Computed values

Formula & Space group & Theory & Result \\
\hline
Li$_{5}$Rh$_{3}$O$_{8}$ & P$\bar{1}$ & r2SCAN meta-GGA & calculated band gap 0.1 eV \\
Ca2In7Sn2 & C2/m & r2SCAN meta-GGA & unscreened Drude plasma energy 4.91 eV; lowest bare plasma energy over all polarisations 4.61 eV; lowest-energy plasmon 11.52 eV; −Re(ε)/Im(ε) at a wavelength of 633 nm 1.1; solar absorptivity of the opaque material 21 %; T$_{vis}$ of a 10 nm film 18 % \\
Y$_{5}$Pt$_{2}$Sb & I4/mcm & r2SCAN meta-GGA & L* (CIELAB colour) 72; CIELAB a* (+ red, − green) 7; CIELAB yellow-blue coordinate b* 10; chroma C* 12 \\
Fr$_{2}$FeSe$_{2}$ & Ibam & r2SCAN+rVV10 shifted to the HSE06 gap & refractive index along the a axis at 589 nm 2.12; refractive index for 589 nm light polarised parallel to the b-axis 2.12; RI at 589 nm (along c) 2.84 \\